Computed values

Q: What does CCSD(T)//ωB97X-D3(BJ) give for electron-impact dissociative attachment of SeCl3 gas forming SeCl2 and Cl⁻ (remark: not checked against measurements)?
A: The Eth (thermochemical, 0 K) is -2.57 eV.

Q: What does r²SCAN+rVV10 give for one Co atom on unsupported monolayer hexagonal BN containing a Stone-Wales defect (adsorption from the upper side, 72 sheet atoms per supercell) (remark: the atom heals the defect)?
A: The top filled electronic level, measured from the vacuum level on the side where the atom sits is -4.25 eV and the energy of the lowest unoccupied state referenced to the atom-side vacuum level is -2.27 eV.